With r2SCAN+rVV10, we obtain for fluorinated MgO(111), with 13.1 bridging F per nm², after adsorbing 6.6 HF per nm² (0.92 nm² cell) (remark: a rebuilt layer, which a real surface needn't reach; from a provisional projection) a mean ICOHP per H-O bond, added H with 1 O neighbors of -9.42 eV and a ⟨ICOBI⟩(H–O), added H, CN_O = 1 of 0.75. Calculations on (001)-oriented anatase-phase TiO2 with HF adsorbed on its previously bare surface at an areal density of 1.6 nm⁻² (1.28 nm² cell) with r2SCAN+rVV10 (remark: a rebuilt layer, which a real surface needn't reach; from a provisional projection; the starting surface has a lower form) yield a mean ICOHP per H-O bond, added H with 1 O neighbors of -9.53 eV and a ⟨ICOBI⟩(H–O), added H, CN_O = 1 of 0.72.